Al substituting for Zn in Sr4Zn [Pm-3m] (1 in 8) was studied in DFT-r2SCAN, where its lattice constant a equals 6.324 Å, its average distance from the dopant site to its 6 nearest neighbors equals 3.190 Å and its relative change in mean atomic volume equals 0.858 %.
Zr5S4 [I4/m] was studied in MACE-MPA-0 (machine-learned potential), where its second-order elastic constant C44 equals 43.72 GPa, its highest phonon frequency at q = 0 for the cell used in the calculation equals 282.4 1/cm, its ν_VRH equals 0.320, its longitudinal sound velocity vl (polycrystalline) equals 5.016 km/s, its polycrystalline shear wave velocity equals 2.581 km/s and its Debye temperature ΘD from the average sound velocity equals 314.5 K.
P_C in tetragonal YC2 (1 of 16 replaced) was studied in DFT-r2SCAN, where its DOS within ~0.4 eV of EF equals 0.244 states/eV per atom.
Within PBEsol+DMFT, WPd2Ag [P4/mmm] is found to have a largest long-lived d-shell local moment in the paramagnetic state of 0.000 Bohr magnetons, a largest unscreened (instantaneous) d-shell local moment of 0.756 Bohr magnetons and a ratio of the quasiparticle effective mass to the band mass of 1.018.
The (100) surface of CoPt3Ni2 [C2/m] (12.9 Å thick layer) was studied in PBEsol+SOC (remark: doubtful: it includes the strain energy of another functional's geometry), where its surface formation energy equals 1.95 J/m2.
Vac_Sn (q = 0) in Cd3Sn3WO12 [R3] (38-atom host supercell, chemical potentials taken from the elemental phases) was studied in BLYP (remark: doubtful: it includes the strain energy of another functional's geometry), where its defect formation energy equals 9.23 eV.
Within DFT-PBEsol, Zr4Ru3Rh [Amm2] is found to have a calculated Eg of 0.00 eV.
Cd_Al in A15 Nb3Al [Pm-3n] (doped with 12.5% cadmium) was studied in DFT-r2SCAN, where its DOS within ~0.4 eV of EF equals 1.171 states/eV per atom.
Pb substituting for Rh in Nb3Rh [Pm-3n] (1 in 8) was studied in r2SCAN+rVV10, where its energy of substitution equals 1.84 eV.
Ga_As in PtPd5As [P4/mmm] (1 of 4 replaced) was studied in DFT-r2SCAN, where its DOS within ~0.4 eV of EF equals 0.784 states/eV per atom.
Zr_La (q = 0) in La6ZrO12 [R-3] (38 atoms per supercell) was studied in DFT-HSE06, where its DOS within ~0.4 eV of EF equals 0.765 states/eV per atom.
Fe_Cu in Ba2CuZn [P63/mmc] (1 of 8 replaced) was studied in r2SCAN+rVV10, where its DOS within ~0.4 eV of EF equals 0.787 states/eV per atom and its maximum local spin moment equals 2.940 Bohr magnetons.
H_i (q = 0) in Y2MnSnO6 [R3] (40-atom host supercell, chemical potentials taken from the elemental phases) was studied in DFT-HSE06 (remark: doubtful: it includes the strain energy of another functional's geometry), where its defect formation energy equals 1.90 eV.
The (11-20) surface of SrUO4 [R-3m] (5.8 Å thick layer) was studied in PET-OMat-S (machine-learned potential), where its surface formation energy equals 0.79 J/m2.
Within revM06, Ag2CdSnS4 [Pmn21] is found to have a calculated maximum gap around the Fermi energy of 2.909 eV and a calculated energy gap between occupied and unoccupied states of 2.909 eV.
Within DFT-PBEsol, AgIn4 [I4/mmm] is found to have a volume of 23.2 A^3/atom.